Computed values

formula, space group, system, functional, remark, result
LuTiB4, Immm, -, GGA-PBEsol, -, electronic DOS in a window of about ±0.4 eV centered on the Fermi energy 0.226 states/eV per atom; direction-averaged Drude plasma frequency 5.134 eV; ⟨ρλ⟩ (orientational average) 12.24 10⁻¹⁶ Ω m²; formation energy referenced to the P6/mmm phases of LuB2 and TiB2 61.27 meV atom⁻¹
CuBr2, C2/m, "Cu-site Al (Al(Cu)), 25% Al doping, -0.8% biaxial strain in the (001) plane", r2SCAN+D3(BJ), "doubtful: the average over energy may be far from the value at the Fermi level itself, and can even change the other way", electronic DOS in a window of about ±0.4 eV centered on the Fermi energy 0.519 states/eV per atom
C15 HfZn2, -, "Hf-site Ta (Ta(Hf)), Ta doping level: 6.25%", GGA-PBEsol, -, electronic DOS in a window of about ±0.4 eV centered on the Fermi energy 0.896 states/eV per atom
Ru3Al2Si, P-3m1, -, PW91, -, electronic DOS in a window of about ±0.4 eV centered on the Fermi energy 0.516 states/eV per atom; formation energy referenced to the Pm-3m phases of RuAl and RuSi -53.15 meV atom⁻¹